Calculations on barium molybdenum tungsten oxide (Ba6MoW3O18) (R3) with DSH yield a calculated band gap Eg of 5.7 eV. Calculations on Ta2GeSeTe (P3m1) with BEEF-vdW yield a calculated band gap Eg of 0.0 eV. With GW (G₀W₀@r2SCAN), we obtain for strontium lanthanum hafnium oxide (SrLa2HfO6) (R-3) a calculated band gap Eg of 5.6 eV. Calculations on scandium indium aluminum nitride (Sc3InAlN5) (R3m) with LAK yield a calculated band gap Eg of 1.5 eV. Calculations on InHO (P-1) with r2SCANh yield a calculated band gap Eg of 1.2 eV. With AM05, we obtain for palladium platinum silicide (PdPt3Si4) (P-1) (-1.5% strain applied along the [100] axis) a calculated band gap Eg of 0.0 eV. Calculations on Al6P4SbAs (C222) with evGW@r2SCAN yield a calculated band gap Eg of 2.1 eV. With HSE06, we obtain for CsGeSbI6 (P312) a calculated band gap Eg of 3.0 eV.